| Formula | Space group | Method | Energy relative to the composition-weighted average of In4Sb3N and Al4Sb3N in their P-43m forms [meV/atom] |
|---|---|---|---|
| orthorhombic Al2In2Sb3N | Cmm2, no. 35 | PBEsol | -24.33 |